{"compound": "scheelite calcium chromate", "system": "ion: Cu, by: interstitial, directions: 1", "method": "r2SCAN (on a learned potential's structures, which DFT didn't relax again where its forces were small, with any size correction from that potential's own relaxations)", "E_m(Cu_i) [eV]": 1.07}
{"compound": "Sr4P6ON12", "space_group": "No. 217", "system": "ion: Cu, by: interstitial, directions: 1", "method": "r2SCAN (on a learned potential's structures, which DFT didn't relax again where its forces were small, with any size correction from that potential's own relaxations)", "E_m(Cu_i) [eV]": 2.46}
{"compound": "Sr3InRhO6", "space_group": "No. 167", "method": "r2SCAN (on a learned potential's structures, which DFT didn't relax again where its forces were small, with any size correction from that potential's own relaxations)", "E_m(Cu_i) [eV]": 0.61}
{"compound": "CaGeN2", "space_group": "No. 122", "system": "ion: Cu, by: interstitial, directions: 1", "method": "r2SCAN (on a learned potential's structures, which DFT didn't relax again where its forces were small, with any size correction from that potential's own relaxations)", "E_m(Cu_i) [eV]": 0.45}
{"compound": "Y2Be2SiO7", "space_group": "P-421m", "method": "r2SCAN (on a learned potential's structures, which DFT didn't relax again where its forces were small, with any size correction from that potential's own relaxations)", "E_m(Cu_i) [eV]": 1.15}
{"compound": "Ca4P6N12Te", "space_group": "I-43m", "system": "ion: Cu, by: interstitial, directions: 1", "method": "PBEsol (on a learned potential's structures, which DFT didn't relax again where its forces were small, with any size correction from that potential's own relaxations)", "E_m(Cu_i) [eV]": 2.45}
{"compound": "barium yttrium tantalate", "space_group": "No. 87", "system": "ion: Cu, by: interstitial, directions: 1", "method": "r2SCAN (on a learned potential's structures, which DFT didn't relax again where its forces were small, with any size correction from that potential's own relaxations)", "E_m(Cu_i) [eV]": 1.29}
{"compound": "Y2GaSbO7", "space_group": "No. 74", "system": "ion: Cu, by: interstitial, directions: 1", "method": "r2SCAN (on a learned potential's structures, which DFT didn't relax again where its forces were small, with any size correction from that potential's own relaxations)", "E_m(Cu_i) [eV]": 1.35}